Computed values

[rev-vdW-DF2] solid Si3NH9 (SMILES [SiH3]N([SiH3])[SiH3]), molecular solid, P-1, 2 f.u. per primitive cell: mean distance between bonded silicon and nitrogen atoms = 1.747 angstrom, shortest intermolecular silicon–silicon contact distance = 3.97 angstrom, closest approach of silicon and hydrogen atoms in different molecules = 2.99 angstrom, shortest intermolecular hydrogen–hydrogen contact distance = 2.62 angstrom
[rev-vdW-DF2] solid C4H14N2Si2 (SMILES CN(C)N1[SiH2]CC[SiH2]1), molecular crystal, space group P21/c, 4 formula units per primitive cell: mean distance between bonded silicon and nitrogen atoms = 1.751 angstrom, mean distance between bonded silicon and carbon atoms = 1.891 angstrom, closest approach of silicon and hydrogen atoms in different molecules = 3.01 angstrom, closest approach of silicon and nitrogen atoms in different molecules = 3.59 angstrom, shortest intermolecular hydrogen–hydrogen contact distance = 2.24 angstrom